Computed values

| compound | space group | system | functional | remark | result |
|---|---|---|---|---|---|
| a free-standing (010) film of 6 cation layers cut from polar orthorhombic (Pca21) ZrO2 | - | polar axis c, 2×1 cell, bare, doped with 2 La for Zr and 1 O vacancy per 54 Å² cell, dopants in the second cation layer | r²SCAN+rVV10 | not checked against measurements | solution energy E_sol of La from hexagonal La₂O₃, with release of monoclinic ZrO₂ -0.017 eV per La; vacuum-level offset of the doped film minus that of the undoped film (dopant-side face relative to the opposite face) -0.65 eV |
| amorphous InGaZnO₄ with a surface OH density of 6.9 nm⁻² | - | band of the bend of OH bonded to two Zn (the lower in wavenumber of 2 such; one mode per cell) at the reacting site after the step O-H* + O-AlCl2* → (O)2AlCl* + HCl (earlier: AlCl3 monomer binds at O-H and loses Cl as HCl), 1.2 nm² cell | DFT (PBEsol) | not checked against measurements; one small patch, and a learned potential made the glass; other bonds also changed, which the equation doesn't show; the product may have lower forms | IR intensity per cell from the dynamic dipole normal to the surface 0.4 km/mol |
| gallium nitride | - | complex of B substituting for Ga and As substituting for N, net spin 1 μB at charge +1 and 0 μB at charge 0 | DD-r²SCAN | - | generalised configuration coordinate offset ΔQ between the +1 and 0 charge states 1.33 amu^½ Å; maximum atomic displacement between charge states +1 and 0 0.16 Å |
| α-cristobalite SiO2(101) with 4.9 single silanols per nm² | - | band of the antisymmetric Ti-Cl stretch of Cl bonded to Ti (mixed with the bend of OH bonded to Hf and Ti; skeletal bend at Ti bonded to three Cl and two O; the lower in wavenumber of 2 such; one mode per cell) at the reacting site after the step Hf-O-H* + TiCl4 → Hf-O-TiCl3* + HCl (earlier: HfCl4 binds at O-H and loses Cl as HCl, then H2O replaces the grafted group's Cl with OH, releasing HCl (three times)), 1.6 nm² cell | DFT (PBEsol) | the product may have lower forms | average bond length for the stretching mode 2.191 Å |
| iridium oxide | P4₂/mnm | interstitial Sb (Sbᵢ) diffusion | r2SCAN meta-GGA | a structure wasn't relaxed in its final electronic state | Bader charge on Sb at the saddle point 1.78 e; Sb magnetic moment at the saddle point 0 μ_B; relaxation volume at the saddle point 16.4 Å^3; minimum Sb-O distance at the transition state 2.19 Å; minimum Sb-Ir distance at the transition state 2.49 Å |
| pristine bixbyite Y₂O₃(111) surface | - | reaction YCl3(py)2* + 3 H* (on O) → Y vacancy holding 3 H + YCl3(py)2(g) (py = pyridine) at a top Y atom (originally bonded to 5 O), 1.94 nm² cell | ωB97M-V//r²SCAN+rVV10 | not checked against measurements; a state may be metastable | ΔE_des of the etch product 6.43 eV |
| Ga-Zn-O in the amorphous phase (Ga:Zn at. ratio 2:1) | - | O atom (neighbours Ga at 1.84 Å (which has 4 O), Ga at 1.88 Å (5 O), Zn at 1.97 Å (4 O)), defect-free, quenched sample 2, 1 eV broadening, energy scale calibrated to ZnO's measured peak | r²SCAN with a full core hole | not checked against measurements; a learned potential made the glass | O K-edge absorption cross section at the 1st of 2 peaks 1.05 Mb; cross section at the 2nd of 2 maxima in the O K-edge NEXAFS 0.39 Mb |
| SiO2 on the polar faces of 4H-SiC (model 4) | - | C atom (bonded to 1 C at 1.65 Å and 3 Si at 1.91 to 1.94 Å; 1.3 Å from the defect's centre; 1.3 Å into the 4H-SiC from the interface at the Si face (0001) of 4H-SiC) at a regular C-C bond with added O (charge 0; 0.5 Å into the 4H-SiC from the interface at the Si face (0001) of 4H-SiC) in a stack | PBEsol ΔSCF on HSE06 geometries | atoms' shifts narrowly missed their lab check; one small model of the interface; a bond of the stack has broken; the named bond stays whole, and another breaks | C 1s binding energy minus its average over interior sites of the 4H-SiC without the defect 0.63 eV; initial-state contribution to the C 1s core-level shift relative to the mean line position inside defect-free 4H-SiC 0.55 eV; core-hole screening component of the carbon 1s XPS shift from the mean peak position inside the 4H-SiC without the defect 0.08 eV |
| Br elimination from adsorbed ZrBr₂ to adsorbed ZrBr on Si-terminated ZrSi₂(021) (lattice axes c < a < b) | - | - | harmonic transition-state theory on r²SCAN+rVV10//rev-vdW-DF2 | the same calculation in rev-vdW-DF2 missed its lab check on barriers | 200 °C forward rate constant, log10(k/s⁻¹) 3.7; 300 °C forward rate constant, log10(k/s⁻¹) 5.2; 400 °C forward rate constant, log10(k/s⁻¹) 6.3; log10 kb (s⁻¹ per site, unit coverages) at 300 °C 5.3 |
| Ga on Hf's site near the interface of amorphous HfO2 on amorphous InGaZn4O7 | - | 1.0 Å into the amorphous HfO2 from interface 1, at a site bonded to 7 O | TASK | one site in one model; a metastable level in HSE06; includes a wider rearrangement of the stack; involves a charge at which the stack's own anions bond to each other; not converged with the cell's size; the same calculation in HSE06 missed its lab check | Fermi level above the amorphous InGaZn₄O₇ VBM at which charge states +1 and 0 have equal formation energy 1.09 eV |
| In-Ga-O in the amorphous phase (In:Ga at. ratio 3:1) | - | O atom (bonded to 3 In; 3.77 Å from the defect) at an O vacancy holding one H (charge -1; as H on metal; the missing O was bonded to 3 In and 1 Ga; nearest metals In at 2.1 Å, In at 2.2 Å, Ga at 2.5 Å, In at 2.7 Å and In at 3.6 Å) | r2SCAN meta-GGA | not checked against measurements; a learned potential made the glass; it may ionize in a larger cell; metals trap two of the electrons, and in HSE06 such forms are almost never as stable as charge +1; without the cell's charged background, about 0.2 eV higher per unit of positive charge; with the core hole its sign may differ | O 1s BE shift (initial state only) vs. mean O BE of the defect-free film -0.11 eV; defect-induced initial-state shift in the O 1s binding energy of the same atom -0.01 eV |
| carbon | Fd3̄m | substitutional Ni impurity, charge -1, spin 3/2, about Td symmetry, nucleus: C with 4 C at 1.52 to 1.54 Å, 5.05 Å from the atom with the most spin, mean of 12 alike | r²SCAN on HSE06 geometries | - | net unpaired spin inside the atomic Voronoi polyhedron 0.005 electrons |
| perovskite-type SrZrO₃/BaZrO₃ superlattice with (111) interfaces | - | 1 and 1 cation planes in turn, stress-free, space group Pmn21, pseudocubic axes a ≤ b ≤ c, single domain at 0 K and fixed strain | DFT (PBEsol) | not checked against measurements; the cell is polar, so this may be a frozen ferroelectric's response | minimum principal static relative permittivity 37.3; middle principal value of the diagonalised static permittivity tensor 43.1; static dielectric constant κ along the highest-permittivity principal axis 47.6 |
| o-Hf₀.₅Zr₀.₅O₂ (Pca2₁, polar) | - | (101) film at +1% biaxial strain, one quasi-random Hf16Zr16O64 cell, uniform polarization reversal with the polar and spacer layers swapping roles | HSE06 on r²SCAN+rVV10 geometries | another path to the same state is lower | computed E_gap (at the transition state) 6.15 eV |
| In-Zn-O in the amorphous phase (In:Zn at. ratio 1:5) | - | Zn atom (bonded to 4 O; 3.46 Å from the defect) at an O vacancy (charge 0; the missing O was bonded to 2 In and 2 Zn; nearest metals In at 1.5 Å, Zn at 2.0 Å, In at 2.5 Å, Zn at 2.5 Å and Zn at 3.3 Å) | LAK on r²SCAN geometries | such values missed their lab check; a learned potential made the glass; includes a lasting rearrangement of the glass | ⁶⁷Zn C_Q 21.4 MHz |
| an extra Ni atom in amorphous HfSiO4 | - | charge +1, mean over cells | PBEsol on r²SCAN geometries | not checked against measurements; a learned potential made the glass | Em (10 Å, from lowest-energy site) 1.11 eV |
| elementary step SiH₃Cl* → SiH₂Cl* + H* on the Si termination of NiSi₂(111) at 9.5 nm⁻² Cl precoverage | - | 1.15 nm² cell | optB88-vdW//rev-vdW-DF2 | the same calculation in rev-vdW-DF2 missed its lab check on clean surfaces' barriers; the surface itself rearranges; the layer rearranges into a higher form than its reference, and a lower one may exist | activation energy (Ea) relative to the adsorbed reactant state 1.90 eV; transition-state energy relative to the separately adsorbed products 1.20 eV; Ea,app (from the gas-phase reactant) 1.56 eV |
| the gas-phase dissociative ionization e⁻ + WOCl4(py) → WCl4(py)⁺ + O + 2 e⁻ | - | py: pyridine | r²SCAN-D4//ωB97X-D3(BJ) | not checked against measurements | thermodynamic energy threshold E_thr at 0 K 13.20 eV |
| elementary step (CH₃)₃CNH₂* → CH₃C(CH₂)(CH₃)NH₂* + H* on CO-covered Mo(110) with 10.7 preadsorbed CO per nm² | - | 1.12 nm² cell | optB88-vdW//rev-vdW-DF2 | the same calculation in rev-vdW-DF2 missed its lab check on clean surfaces' barriers; any barrier to entering the layer is left out | Ea,app (from the gas-phase reactant) 0.49 eV |
| single interstitial Y atom in a-Zr₄₁Si₁₁N₄₈ | - | relaxed from the largest voids, mean over sites | RPBE on r²SCAN geometries | the same calculation in r2SCAN missed its lab check; a learned potential made the glass; other atoms move most in some hops; single hops understate the barrier to diffusion | activation energy of the lowest-barrier elementary jump 1.63 eV |
| germanium (111) surface, fully chlorine-terminated with one Cl per top Ge atom, after adsorbing 6.4 Cl per nm² | - | removal of one surface atom as GeCl4(g), 1.25 nm² cell | r²SCAN+rVV10 | not checked against measurements; a rebuilt layer, which a real surface needn't reach; an upper bound | removal energy at the easiest site found, with any ligands taken from the surface 1.18 eV |
| monoclinic arsenic triselenide | - | Au substituting for As, on the 4e site with 3 Se neighbours at a mean 2.43 Å | HSE06 hybrid DFT | spin-orbit coupling matters here, and is left out; less sure for a partly filled d or f shell; a lower state may be missing | E(2+/0) - E_VBM 0.48 eV; E_CBM - E(2+/0) 1.56 eV; E(0/-) - E_VBM 0.82 eV; E_CBM - E(0/-) 1.22 eV |
| BiSbTe₃ | P2/m | Pt in an interstitial position, an ordered alloy | r²SCAN+rVV10 | - | Q_Bader(Pt), q = 0 -0.54 e |
| bare RuAl(110) | - | ordered monolayer of the carboxylic acid C7HF5O2 (R-COOH → RCOO* + ½ H2, R = pentafluorophenyl) | rev-vdW-DF2 | this kind of calculation missed its lab check; r2SCAN+rVV10's magnetism here may be an artefact | most stable coverage by energy per molecule (among 2.66, 3.19 and 3.99) 3.99 molecules/nm² |
| reaction Al(N(CH3)2)(Me-amd)* → Al(Me-amd)* + N(CH3)2* on Al/Cu-terminated θ-CuAl2(101) | - | Me-amd: N,N'-dimethylacetamidinate | harmonic transition-state theory on RPBE//rev-vdW-DF2 | - | 200 °C forward rate constant, log10(k/s⁻¹) 6.1; 300 °C forward rate constant, log10(k/s⁻¹) 7.4; 400 °C forward rate constant, log10(k/s⁻¹) 8.3; log10 kb (s⁻¹ per site, unit coverages) at 300 °C 12.2 |
| the aqueous cleavage of the Ge-O bond of Ge(GeH3)3-OGeH3 (a cluster model of germanium's native oxide) by HCl | - | 3 further explicit waters, etchant at 1 mol/L, its parts already together, associative path | ωB97M-V/SMD//B3LYP-D4 | this method missed its lab check; rough, as its top isn't a saddle | Gibbs free energy barrier at 25 °C (largest rise from the reactants or any preceding minimum) 22.8 kJ/mol; base-10 logarithm of the per-bond Eyring rate in s⁻¹ at 25 °C and a pre-associated etchant concentration of 1 mol L⁻¹ 8.8 |
| interstitial H near the Si₃N₄/GaN(11̄00) interface | - | 2.2 Å into the GaN from interface 2, bonded to 1 N at charge +1, bonded to 3 Ga at charge -1, Fermi level at the VBM of GaN, against H2 molecules | r2SCAN meta-GGA | one site in one model; its rebonding leaves an atom further out short of a bond; not checked against measurements | E_f (q = +1) -0.64 eV |
| fluorinated monoclinic HfO₂(1̄11) with 18.3 × 10¹⁴ F atoms/cm² | - | recoil ejection of O from the surface, kick 50° from the outward normal at a random open azimuth to the O atom, which has 3 O-Hf bonds to the surface and lies 1.84 Å below the highest atom, 1.31 nm² cell at 0 K, one trajectory after a recoil of 14.48 eV | r²SCAN molecular dynamics | - | displacement of O along the outward surface normal after 6.29 fs 0.53 Å; displacement of O along the outward surface normal after 12.75 fs 1.03 Å; displacement of O along the outward surface normal after 20.53 fs 1.51 Å; displacement of O along the outward surface normal after 30.8 fs 2.04 Å; displacement of O along the outward surface normal after 41.67 fs 2.52 Å; displacement of O along the outward surface normal after 54.49 fs 3.00 Å |
| amorphous Ga2O3 | - | Ga atom (bonded to 6 O; 3.31 Å from the defect) at an O vacancy with one H 2.5 Å away (charge -1; as H on metal; the missing O was bonded to 3 Ga; the metals nearest to the vacant site are Ga at 1.1 Å, Ga at 1.6 Å, Ga at 2.5 Å, Ga at 3.1 Å and Ga at 3.4 Å) | HSE06 on r²SCAN geometries | such values missed their lab check; a learned potential made the glass; metals trap two of the electrons | nuclear quadrupole coupling constant C_Q of ⁷¹Ga 8.8 MHz |
| substitutional zirconium impurity on a host site 0.7 Å below the stepped (211) face of rhodium | - | - | RPBE on rescaled rev-vdW-DF2 geometries | the same calculation in rev-vdW-DF2 missed its lab check on pure metals | substitution energy of Zr for Rh relative to bulk Zr and bulk Rh -2.58 eV; energy of the impurity at this site relative to the same kind of site 4.5 Å deep (negative means more stable here) -0.65 eV |
| (Al, Mo) co-doped monoclinic Hf₀.₅Zr₀.₅O₂ (P21/c) with 12.5% Al and 6.25% Mo on the cation sites | - | stress-free, one quasi-random Hf13Zr13Al4Mo2O64 cell | HSE06 on r²SCAN+rVV10 geometries | not checked against measurements | computed E_gap (counting any defect levels) 3.22 eV |
| loss of adsorbed cyclo[CH₂CHCHCHCHCH] from adsorbed Ir(cyclo[CH₂CHCHCHCHCH])(MeCp), leaving adsorbed Ir(MeCp), on Ir(100) | - | - | RPBE//rev-vdW-DF2 | a bond is so stretched that an adsorbate may be little more than its pieces; an adsorbate's ring lies on the surface, and has nearly left its metal; the barrier may be too low, as DFT didn't follow the whole path | activation energy (Ea) relative to the adsorbed reactant state 0.37 eV |